Calculated properties

formula	symmetry	functional	result
Pd11In5	P2/m	r²SCAN	average Bader volume per Pd atom 16.9 Å3; average Bader volume per In atom 15.1 Å3
orthorhombic ScAlSi	Cmcm	r²SCAN	average Bader volume per Sc atom 11.5 Å3; average Bader volume per Al atom 11.9 Å3; average Bader volume per Si atom 28.1 Å3
hexagonal HoHg3	P6_3/mmc	r²SCAN	average Bader volume per Ho atom 16.8 Å3; average Bader volume per Hg atom 25.1 Å3
Zn4Al3	P-1	r²SCAN	average Bader volume per Zn atom 16.2 Å3; average Bader volume per Al atom 13.9 Å3
ScHf3Al8	R3m	r²SCAN	average Bader volume per Sc atom 12.0 Å3; average Bader volume per Hf atom 18.1 Å3; average Bader volume per Al atom 17.6 Å3
tetragonal Y3Ru2Rh	P4/mmm	r²SCAN	average Bader volume per Y atom 14.4 Å3; average Bader volume per Ru atom 24.9 Å3; average Bader volume per Rh atom 24.8 Å3
FrLiTe	P4/nmm	r2SCAN+rVV10	average Bader volume per Fr atom 45.0 Å3; average Bader volume per Li atom 4.3 Å3; average Bader volume per Te atom 57.5 Å3
SrYAuSe3	Cmcm	r2SCAN+rVV10	average Bader volume per Sr atom 19.2 Å3; average Bader volume per Y atom 14.9 Å3; average Bader volume per Au atom 23.4 Å3; average Bader volume per Se atom 30.8 Å3
trigonal TlBiVCl6	P-31c	r2SCAN+U+rVV10	average Bader volume per Tl atom 32.7 Å3; average Bader volume per Bi atom 20.5 Å3; average Bader volume per V atom 11.5 Å3; average Bader volume per Cl atom 32.7 Å3
YCuZrS4	Imma	r²SCAN	average Bader volume per Y atom 14.0 Å3; average Bader volume per Cu atom 15.0 Å3; average Bader volume per Zr atom 12.7 Å3; average Bader volume per S atom 27.6 Å3
C6H10N4	P21/c	r2SCAN+rVV10	average Bader volume per C atom 7.3 Å3; average Bader volume per H atom 5.5 Å3; average Bader volume per N atom 14.2 Å3
monoclinic LiCrHfSe4	P2/m	r²SCAN	average Bader volume per Li atom 3.8 Å3; average Bader volume per Cr atom 10.8 Å3; average Bader volume per Hf atom 13.0 Å3; average Bader volume per Se atom 31.9 Å3
orthorhombic Ru2GeAs	Pmc2_1	r²SCAN	average Bader volume per Ru atom 15.5 Å3; average Bader volume per Ge atom 13.2 Å3; average Bader volume per As atom 15.0 Å3
orthorhombic CaScF5	Immm	r²SCAN	average Bader volume per Ca atom 12.8 Å3; average Bader volume per Sc atom 8.0 Å3; average Bader volume per F atom 17.7 Å3
monoclinic Hf2NiGe	P2_1/m	r²SCAN	average Bader volume per Hf atom 14.8 Å3; average Bader volume per Ni atom 18.2 Å3; average Bader volume per Ge atom 21.4 Å3
orthorhombic Ba3Sr3Ca2	Immm	r²SCAN	average Bader volume per Ba atom 50.3 Å3; average Bader volume per Sr atom 56.5 Å3; average Bader volume per Ca atom 67.3 Å3